We ran GGA-PBEsol on a 2D form of TlGaS₂ (remark: without LO-TO splitting) and found that its top optical phonon is 312 cm⁻¹. Experiment gives HfO2 (monoclinic, P21/c) at ambient pressure a highest zone-centre phonon of 774 cm⁻¹ (highest Raman-active mode, Raman spectroscopy). When t-HfO₂ (at p = 12 GPa) is calculated with GGA-PBEsol (remark: without LO-TO splitting), the top optical phonon is 710 cm⁻¹.